Calculated properties

Li3ScBi2 [P-3m1] | PET-OMat-S (machine-learned potential) | bulk modulus K 38 GPa